Computed values

La3SbO3 [C2/m, No. 12]; HSE06; calculated minimum vertical gap between the valence and conduction bands: 1.43 eV; calculated band gap with SOC: 1.26 eV
CsKGeS3 [C2/m]; r²SCAN+rVV10; net magnetization: 0.00 μ_B/atom
Sr4In2N [I41/amd], (101) surface; RPBE (remark: on (101), next to In, N and Sr); final-state energy E_FS for N2 dissociation (adjacent fragments, RPBE): 0.26 eV
(010)-oriented C49 HfSi2 surface [Cmcm, No. 63]; r²SCAN; work function: 4.25 eV [expt.: HfSi2 (Cmcm): work function 4.51 eV (298 K)]
(0001)-oriented BaSn2Br6 surface [P-31m, No. 162]; r²SCAN+rVV10; χ (semilocal DFT): 2.40 eV; depth of the valence band maximum below the vacuum level in semilocal DFT: 5.26 eV
HfRh3B [Pm-3m], (221) surface; PBEsol; work function: 4.56 eV
(031)-oriented ScO surface [Pmmn, No. 59]; r²SCAN (remark: on (031), next to Sc); r2SCAN E_act for H2_ads dissociation: 0.01 eV; r2SCAN dissociative adsorption energy of H2 (adjacent fragments): -2.23 eV; E_TS for H2 dissociation in r2SCAN: -0.17 eV
SrMg2Sb2 [P-3m1], (10-11) surface; r²SCAN+rVV10; γ_surf: 0.55 J m⁻²
In32AsP31 [P-43m, No. 215]; r²SCAN+rVV10; net magnetization: 0.00 μ_B/atom
CdCr2SeS3 [Imm2, No. 44]; r²SCAN+rVV10; largest atomic magnetic moment: 2.82 μB; saturation magnetization: 0.50 T; energy gain of the FM state over the most stable alternative spin configuration: 7 meV per magnetic atom
LaPd5P2 [Immm]; r²SCAN; net magnetization: 0.00 μ_B/atom
Ca2Ge7O16 [P-4b2, No. 117]; r²SCAN; formation energy from the elements: -2.12 eV/atom
Sr4Ti3O10 [I4/mmm]; a learned potential, harmonic, on a structure that the potential relaxed and DFT didn't; lowest zone-center optical phonon frequency (MLIP, imaginary shown as negative): -74 1/cm; highest Γ-point phonon frequency without LO-TO splitting (machine-learning potential): 763 1/cm; phonon ω_min over cell-doubling q (ML potential, < 0 if imaginary): -73 1/cm; most negative phonon frequency (MLIP, 0 if no imaginary modes): -74 1/cm; phonon ω_max (MLIP): 853 1/cm
Ni2Si3 [P6_3/mmc, No. 194], interstitial C atom; r²SCAN; E_b of one added C atom: -2.81 eV; relaxation volume Ω_rel of an interstitial carbon atom: 4.6 Å3; change in total magnetization of the cell upon insertion of one C atom: 0.00 μB
Hf7NbN8 [Fm-3m]; r²SCAN; formation energy from the elements: -1.80 eV/atom
(113)-oriented CaLaPd4Si4 surface [P4/mmm, No. 123]; r²SCAN; γ_surf: 1.25 J m⁻²